Calculated properties

At the r²SCANh level, rhombohedral S₃SbSc (space group R3c) shows a magnetic moment of 0.00 μB per atom.
According to DFT-r2SCAN, tetragonal manganese germanium diphosphide (space group I4̄2d) (temperature: 300) (remark: without scattering by spins) has a lattice thermal conductivity in its best direction at 300 K by the Boltzmann equation in r2SCAN of 17.37 W/(m K), a mean lattice thermal conductivity with one isotope of each element at 300 K by the Boltzmann equation in r2SCAN of 15.89 W/(m K), a lattice thermal conductivity along a at 300 K by the Boltzmann equation in r2SCAN of 14.61 W/(m K), a lattice thermal conductivity along b at 300 K by the Boltzmann equation in r2SCAN of 14.61 W/(m K) and a lattice thermal conductivity along c at 300 K by the Boltzmann equation in r2SCAN of 17.37 W/(m K).